When a Bi-on-Sn substitution (Bi<sub>Sn</sub>) in SnS<sub>2</sub> (tin(IV) sulfide) (I-42d) (substitution level 1/10) is calculated with PET-OMat-S (machine-learned potential), the substitution energy is 1.54 eV.

We ran MACE-MPA-0 (machine-learned potential) on an As-on-N substitution (As<sub>N</sub>) in Ca<sub>3</sub>ZnN (Pm-3m) (substitution level 1/8) and found that its substitution energy is 0.75 eV.

We ran r²SCAN+D3(BJ) on a Ru-on-Al substitution (Ru<sub>Al</sub>) in PdAl<sub>2</sub> (Fm-3m) (substitution level 1/32) (remark: doubtful) and found that its substitution energy is 2.30 eV.

When an Ag-on-Cd substitution (Ag<sub>Cd</sub>) (site 1 of 2) in ordered Mg<sub>0.5</sub>Cd<sub>0.25</sub>Zn<sub>0.25</sub>O (Pm) (substitution level 1/4) is calculated with r²SCAN+rVV10 (remark: doubtful: it includes the strain energy of another functional's geometry), the substitution energy is 3.05 eV.

When a Ga-on-Hg substitution (Ga<sub>Hg</sub>) in AgCuHgGeTe<sub>4</sub> (I-4) (substitution level 1/5) is calculated with HSE06 (remark: doubtful), the substitution energy is 0.04 eV.

We ran AM05 on a Ba-on-La substitution (Ba<sub>La</sub>) in LaScGeO<sub>5</sub> (C2/c) (substitution level 1/4) (remark: doubtful: it includes the strain energy of another functional's geometry) and found that its substitution energy is 3.83 eV.

We ran PBEsol on Re substituting for Li in ferroelectric LiTaO3 (R3c) (1 in 8) and found that its substitution energy is 5.11 eV.

We ran r²SCAN on Si substituting for In (site 2 of 5) in In5Al2P7 (P1) (1 in 10) (remark: doubtful) and found that its substitution energy is 1.41 eV.

When Ir substituting for Ge (10-fold site) in Nb5Ge3 (Fmmm) (1 in 12) is calculated with r²SCAN (remark: doubtful), the substitution energy is 0.67 eV.

We ran HSE06 on a Ga-on-In substitution (Ga<sub>In</sub>) in La<sub>2</sub>InGe<sub>2</sub> (P4/mbm) (substitution level 1/6) (remark: doubtful: it includes the strain energy of another functional's geometry) and found that its substitution energy is 0.23 eV.

When Sn substituting for Mg (site 1 of 2) in Mg3WPt12 (P4/mmm) (1 in 6) is calculated with N12 (remark: doubtful), the substitution energy is 0.06 eV.

When a Se-on-Bi substitution (Se<sub>Bi</sub>) (site 2 of 2) in rhombohedral barium bismuthate (R-3) (substitution level 1/6) is calculated with PBEsol, the substitution energy is 0.82 eV.

When an Ag-on-Ge substitution (Ag<sub>Ge</sub>) in L21 MnCo<sub>2</sub>Ge (substitution level 1/8) is calculated with r²SCAN, the substitution energy is 3.00 eV.

We ran SevenNet-0 (machine-learned potential) on a F-on-O substitution (F<sub>O</sub>) (site 1 of 4) in K<sub>2</sub>PbO<sub>2</sub> (potassium plumbite) (P-1) (substitution level 1/16) and found that its substitution energy is -1.81 eV.

When a Sc-on-Zn substitution (Sc<sub>Zn</sub>) in chalcopyrite zinc tin arsenide (substitution level 1/8) is calculated with PET-MAD-S 1.6 (machine-learned potential), the substitution energy is -0.94 eV.

We ran PET-OMat-S (machine-learned potential) on Sn substituting for As (site 1 of 2) in Ga5N2As2Sb (R3m) (1 in 8) and found that its substitution energy is 1.47 eV.